Computed values

formula & system & theory & result \\
\hline
magnesium-doped Hf$_{0.25}$Zr$_{0.75}$O$_{2}$ in the polar Pca2_1 phase, Mg on 3.12% of cation sites with compensating V_O on 1.56% of O sites & unstressed, one Zr$_{24}$Hf$_{7}$MgO$_{63}$ SQS, +P to −P along the lowest unconstrained path located, 32 f.u. switched & r2SCAN+rVV10 & transition-state cell volume normalized per cation site 33.61 Å³; computed band gap E$_{g}$ (at the transition state) 4.46 eV \\
barium-doped Hf$_{0.5}$Zr$_{0.5}$O$_{2}$ in the polar Pca2_1 phase, Ba on 3.12% of cation sites with compensating V_O on 1.56% of O sites & Zr$_{16}$Hf$_{15}$BaO$_{63}$ SQS supercell, one configuration, matched to the polar phase's (111) plane at -3% biaxial strain, own lowest-energy orientation & r2SCAN+rVV10 & cell volume normalised by the number of cation sites 32.61 Å³; mean biaxial stress (tension positive) -13.0 GPa \\
polar orthorhombic (Pca21) ZrO$_{2}$ & (011)-oriented layer strained biaxially by -1%, whole-crystal polarization flip by way of the tetragonal polymorph & r2SCAN+rVV10 & transition-state cell volume normalized per cation site 33.69 Å³; computed band gap E$_{g}$ (at the transition state) 4.70 eV \\
polar Pca2₁ phase of Hf$_{0.5}$Zr$_{0.5}$O$_{2}$ with 3.12 cat.% La and 3.12 cat.% P & σ = 0, Hf$_{15}$Zr$_{15}$LaPO$_{64}$ SQS (one configuration), homogeneous P reversal through Pbcm, O anions traversing the metal planes & r2SCAN+rVV10 & transition-state cell volume normalized per cation site 33.34 Å³; computed band gap E$_{g}$ (at the transition state) 4.27 eV \\